First-principles data

crystal, case, theory, remark, transition level above valence band of 4H-SiC (0/-1) [eV]
C vacancy near the interface of SiO2 on 4H-SiC(11-20), "0.8 Å into the 4H-SiC from interface 2, at a site bonded to 1 O + 3 Si", TASK, one site in one model; one charge is only metastable; the defect moves or rebonds away from this site; includes a wider rearrangement of the stack; the same calculation in HSE06 missed its lab check, 3.62